amorphous AlF3, reaction Al(CO)* + 3 F* → Al vacancy + AlF3(CO)(g) at a top Al atom (originally bonded to 5 F), 1.39 nm² cell by r2SCAN+rVV10 (remark: not checked against measurements; a state may be metastable; one site of one small amorphous model) => desorption energy of the volatile etch product 3.77 eV